First-principles data

the P atom at the [12̄10]-axis symmetric tilt grain boundary on the (101̄1) plane of hcp Ru (Ru-site substitution, d = 1.9 Å from the GB plane, GB area per solute 0.66 nm²) was studied in r2SCAN (remark: this method missed its lab check), where its energy of the segregated solute minus that of the solute on a substitutional site in bulk Ru equals -0.14 eV.